DFT results

According to DFT-r2SCAN, PtAu4 in Cmmm has an avg. Bader charge (Pt) of -0.08 e and an avg. Bader charge (Au) of 0.02 e. At the r²SCAN+U level, MgV4Sb2P6O24 in C2 shows an avg. Bader vol. (Mg) of 5.1 Å^3, an avg. Bader vol. (V) of 9.4 Å^3, an avg. Bader vol. (Sb) of 19.6 Å^3, an avg. Bader vol. (P) of 2.9 Å^3 and an avg. Bader vol. (O) of 15.6 Å^3. According to DFT-r2SCAN, MnLa2Ge3 in Pmm2 has an avg. Bader vol. (La) of 23.7 Å^3, an avg. Bader vol. (Mn) of 19.1 Å^3 and an avg. Bader vol. (Ge) of 25.3 Å^3. At the DFT-r2SCAN level, AuRhHf4 in P4/mmm shows an average interband contribution to Im(ε) in the 800–2500 nm range of 35. At the DFT-r2SCAN level, Ba2InIrO6 in C2/m shows a Nv at 300 K of 2e+20 per cm³, a splitting between the top valence band and the next same-spin band of 0.00 eV and an energy spacing ΔE between the α- and β-spin valence-band tops of 0.33 eV. According to DFT-r2SCAN, Al4Pd3NiY2 in P-4m2 has an Al 3p orbital occupancy per atom of 2.3 and a centroid of the occupied Al 3p PDOS (EF = 0) of -2.89 eV. According to r²SCAN+rVV10, NpPaRb2Te4 in P2/m has a Pa magnetic moment of 1.47 Bohr magnetons and a Np magnetic moment of 3.92 Bohr magnetons. At the DFT-r2SCAN level, CeNiP in P63/mmc shows a volume-specific absorption cross-section σ_abs/V of a small sphere in H₂O (400–700 nm) of 17 μm²/μm³ and a volume-specific absorption cross-section σ_abs/V of a small sphere in H₂O (700–1350 nm) of 4.3 μm²/μm³.